Simulation summary

AlB2-type hafnium diboride | DFT-LDA | N(E) within ~0.4 eV of E_F: 0.090 states/eV per atom